An Al interstitial defect in cubic indium phosphide (space group F-43m, #216) (charge +2, 1 unpaired electron, no free-carrier scattering, 1e20 defects/cm³) was studied in PBEsol (partly with r²SCAN force constants) + T-matrix and Boltzmann transport (remark: the same calculation in r2SCAN missed its lab check on dopants that give free carriers; the defect's scattering is probably a little low; leaves out scattering by the defect's spin or reorientation), where its κ_lat at 300 K with defect-induced IFC changes alone (defect mass set to zero) equals 23.6 W m-1 K-1.
Within HSE06 (partly with r²SCAN force constants) + T-matrix and Boltzmann transport, substitutional Cu on the Sn site in rutile tin dioxide (space group P42/mnm, #136) (charge -1, 2 unpaired electrons, no free-carrier scattering, 1e20 defects/cm³) (remark: the same calculation in r2SCAN missed its lab check on dopants that give free carriers; the defect's scattering is probably a little low; leaves out scattering by the defect's spin or reorientation) is found to have a 300 K lattice thermal conductivity k_⊥c of 36.1 W m-1 K-1 and a c-axis lattice thermal conductivity κ_L at 300 K of 52.3 W m-1 K-1.
Within PBEsol (partly with r²SCAN force constants) + T-matrix and Boltzmann transport, substitutional Ta on the In site in wurtzite indium nitride (space group P63mc, #186) (charge +2, no free-carrier scattering, 1e20 defects/cm³, averaged over directions) (remark: the same calculation in r2SCAN missed its lab check on dopants that give free carriers; the defect's scattering is probably a little low; from a small supercell, whose images affect the defect strongly; the host's gap nearly or wholly closes in this functional) is found to have a κ_lat at 300 K with the defect modeled as a pure force-constant perturbation of 68.2 W m-1 K-1.
Within PBEsol (partly with r²SCAN force constants) + T-matrix and Boltzmann transport, interstitial Cr in BN (space group F-43m) (neutral) (remark: the same calculation in r2SCAN missed its lab check; may not be converged in the phonon mesh; from a small supercell, whose images affect the defect strongly; rough, as a distortion around the defect is nearly unstable) is found to have a κ_ph (T = 300 K, n_def = 1 × 10¹⁷ cm⁻³) of 861 W m-1 K-1, a κ_L at 300 K with 1 × 10¹⁸ defects/cm³ of 805 W m-1 K-1, a lattice thermal conductivity at 300 K for a defect concentration of 1 × 10¹⁹ cm⁻³ of 551 W m-1 K-1 and a lattice contribution to the thermal conductivity at 300 K with 1 × 10²⁰ defects per cm³ of 176 W m-1 K-1.
Substitutional Sr on the In site in ZnInGaO4 (indium gallium zinc oxide) (space group R3m, #160) (ordered model, charge -1, no free-carrier scattering, averaged over directions) was studied in HSE06 (partly with r²SCAN force constants) + T-matrix and Boltzmann transport (remark: the same calculation in r2SCAN missed its lab check on dopants that give free carriers; the defect's scattering is probably a little low; the real, disordered material conducts heat much less well), where its κ_ph (T = 300 K, n_def = 1 × 10¹⁷ cm⁻³) equals 24.6 W m-1 K-1, its κ_L at 300 K with 1 × 10¹⁸ defects/cm³ equals 24.6 W m-1 K-1, its lattice thermal conductivity at 300 K for a defect concentration of 1 × 10¹⁹ cm⁻³ equals 24.4 W m-1 K-1, its lattice contribution to the thermal conductivity at 300 K with 1 × 10²⁰ defects per cm³ equals 23.0 W m-1 K-1 and its 300 K lattice thermal conductivity at a defect density of 1E21 cm-3 equals 17.4 W m-1 K-1.
Within PBEsol (partly with r²SCAN force constants) + T-matrix and Boltzmann transport, a Ti interstitial defect in wurtzite aluminum nitride (space group P63mc, #186) (charge +2, 2 unpaired electrons, no free-carrier scattering, 1e20 defects/cm³, averaged over directions) (remark: the same calculation in r2SCAN missed its lab check on dopants that give free carriers; the defect's scattering is probably a little low; leaves out scattering by the defect's spin or reorientation) is found to have a κ_lat at 300 K with defect-induced IFC changes alone (defect mass set to zero) of 156 W m-1 K-1.
Within r²SCAN + T-matrix and Boltzmann transport, substitutional Pd on the Zn site in B4 zinc oxide (charge +1, 3 unpaired electrons, no free-carrier scattering, averaged over directions) (remark: this method missed its lab check on dopants that give free carriers; the defect's scattering is probably a little low; leaves out scattering by the defect's spin or reorientation) is found to have a κ_ph (T = 300 K, n_def = 1 × 10¹⁷ cm⁻³) of 48.0 W m-1 K-1, a κ_L at 300 K with 1 × 10¹⁸ defects/cm³ of 47.6 W m-1 K-1, a lattice thermal conductivity at 300 K for a defect concentration of 1 × 10¹⁹ cm⁻³ of 44.4 W m-1 K-1, a lattice contribution to the thermal conductivity at 300 K with 1 × 10²⁰ defects per cm³ of 32.1 W m-1 K-1 and a 300 K lattice thermal conductivity at a defect density of 1E21 cm-3 of 14.7 W m-1 K-1.
Within HSE06 (partly with r²SCAN force constants) + T-matrix and Boltzmann transport, substitutional H on the Te site in zincblende zinc telluride (charge +1, H relaxed off the site, like an interstitial beside a vacancy, no free-carrier scattering) (remark: the same calculation in r2SCAN missed its lab check on dopants that give free carriers; the defect's scattering is probably a little low) is found to have a κ_ph (T = 300 K, n_def = 1 × 10¹⁷ cm⁻³) of 17.9 W m-1 K-1, a κ_L at 300 K with 1 × 10¹⁸ defects/cm³ of 17.5 W m-1 K-1, a lattice thermal conductivity at 300 K for a defect concentration of 1 × 10¹⁹ cm⁻³ of 14.4 W m-1 K-1, a lattice contribution to the thermal conductivity at 300 K with 1 × 10²⁰ defects per cm³ of 7.00 W m-1 K-1 and a 300 K lattice thermal conductivity at a defect density of 1E21 cm-3 of 2.30 W m-1 K-1.
Within HSE06 (partly with r²SCAN force constants) + T-matrix and Boltzmann transport, substitutional Zn on the Si site in 4H-silicon carbide (4H polytype, hexagonal (h) Si site, charge -1, 1 unpaired electron, no free-carrier scattering, averaged over directions) (remark: the same calculation in r2SCAN missed its lab check on dopants that give free carriers; the defect's scattering is probably a little low; leaves out scattering by the defect's spin or reorientation; rough, as its electronic state depends on the k-points) is found to have a κ_ph (T = 300 K, n_def = 1 × 10¹⁷ cm⁻³) of 468 W m-1 K-1, a κ_L at 300 K with 1 × 10¹⁸ defects/cm³ of 443 W m-1 K-1, a lattice thermal conductivity at 300 K for a defect concentration of 1 × 10¹⁹ cm⁻³ of 347 W m-1 K-1 and a lattice contribution to the thermal conductivity at 300 K with 1 × 10²⁰ defects per cm³ of 186 W m-1 K-1.
Within HSE06 (partly with r²SCAN force constants) + T-matrix and Boltzmann transport, substitutional P on the Se site in zincblende zinc selenide (space group F-43m, #216) (charge -1, no free-carrier scattering, 1e20 defects/cm³) (remark: the same calculation in r2SCAN missed its lab check on dopants that give free carriers; the defect's scattering is probably a little low) is found to have a phonon thermal conductivity at 300 K with mean free paths limited to 20 nm by boundary scattering of 3.81 W m-1 K-1, a phonon thermal conductivity at 300 K with mean free paths limited to 100 nm by boundary scattering of 7.41 W m-1 K-1 and a phonon thermal conductivity at 300 K with mean free paths limited to 1000 nm by boundary scattering of 12.2 W m-1 K-1.
Within PBEsol (partly with r²SCAN force constants) + T-matrix and Boltzmann transport, substitutional vanadium on the Ga site in monoclinic gallium oxide (octahedral Ga site, charge +2, no free-carrier scattering, 1e20 defects/cm³, axes b < c < a) (remark: the same calculation in r2SCAN missed its lab check on dopants that give free carriers; the defect's scattering is probably a little low; the change in the bonds probably reaches beyond the atoms calculated) is found to have a lattice thermal conductivity along the a axis at 300 K of 10.6 W m-1 K-1, a b-axis lattice thermal conductivity κ_lat at 300 K of 16.5 W m-1 K-1 and a κ_lat normal to the ab plane at 300 K of 13.7 W m-1 K-1.
Within PBEsol (partly with r²SCAN force constants) + T-matrix and Boltzmann transport, a C interstitial defect in zincblende GeSi (ordered model, charge +1, 1 unpaired electron, no free-carrier scattering, 1e20 defects/cm³) (remark: the same calculation in r2SCAN missed its lab check on dopants that give free carriers; leaves out scattering by the defect's spin or reorientation; from a small supercell, whose images affect the defect strongly; the real, disordered material conducts heat much less well) is found to have a κ_lat at 300 K with defect-induced IFC changes alone (defect mass set to zero) of 38.2 W m-1 K-1.
Interstitial Fe in wurtzite GaN (space group P63mc) (charge +1, 3 unpaired electrons, no free-carrier scattering, averaged over directions) was studied in HSE06 (partly with r²SCAN force constants) + T-matrix and Boltzmann transport (remark: the same calculation in r2SCAN missed its lab check on dopants that give free carriers; the defect's scattering is probably a little low; leaves out scattering by the defect's spin or reorientation), where its κ_ph (T = 300 K, n_def = 1 × 10¹⁷ cm⁻³) equals 238 W m-1 K-1, its κ_L at 300 K with 1 × 10¹⁸ defects/cm³ equals 234 W m-1 K-1, its lattice thermal conductivity at 300 K for a defect concentration of 1 × 10¹⁹ cm⁻³ equals 203 W m-1 K-1, its lattice contribution to the thermal conductivity at 300 K with 1 × 10²⁰ defects per cm³ equals 114 W m-1 K-1 and its 300 K lattice thermal conductivity at a defect density of 1E21 cm-3 equals 42.8 W m-1 K-1.
Within r²SCAN + T-matrix and Boltzmann transport, substitutional B on the O site in wurtzite beryllium oxide (space group P63mc, #186) (charge -3, no free-carrier scattering, 1e20 defects/cm³, averaged over directions) (remark: this method missed its lab check on dopants that give free carriers; the defect's scattering is probably a little low) is found to have a phonon thermal conductivity at 300 K with mean free paths limited to 20 nm by boundary scattering of 35.4 W m-1 K-1, a phonon thermal conductivity at 300 K with mean free paths limited to 100 nm by boundary scattering of 66.0 W m-1 K-1 and a phonon thermal conductivity at 300 K with mean free paths limited to 1000 nm by boundary scattering of 103 W m-1 K-1.
Y on B's site in cubic BAs (space group F-43m) (charge +2, Y relaxed off the site, no free-carrier scattering) was studied in r²SCAN + T-matrix and Boltzmann transport (remark: this method missed its lab check on dopants that give free carriers; rough, as it's largely extrapolated to long waves; rough, as its electronic state depends on the k-points; sensitive to a small gap between the defect's levels), where its 300 K lattice thermal conductivity at a defect density of 1E21 cm-3 equals 24.0 W m-1 K-1.
Ru on In's site in bixbyite In2O3 (space group Ia-3) (S6-symmetric In site, charge +2, 3 unpaired electrons, no free-carrier scattering, 1e20 defects/cm³) was studied in HSE06 (partly with r²SCAN force constants) + T-matrix and Boltzmann transport (remark: the same calculation in r2SCAN missed its lab check on dopants that give free carriers; leaves out scattering by the defect's spin or reorientation; the change in the bonds probably reaches beyond the atoms calculated), where its κ_L (300 K, defect mass perturbation only) equals 12.7 W m-1 K-1.
Within r²SCAN + T-matrix and Boltzmann transport, substitutional O on the Sb site in gallium antimonide-I (charge -1, O relaxed off the site, no free-carrier scattering, 1e20 defects/cm³) (remark: this method missed its lab check on dopants that give free carriers) is found to have a κ_L (300 K, defect mass perturbation only) of 26.9 W m-1 K-1.